First-principles data

- Mg₃Ag₃Zn₂ (100) surface (space group Immm, #71), 8.3 Å slab: DFT-PBEsol surface energy 1.11 J m-2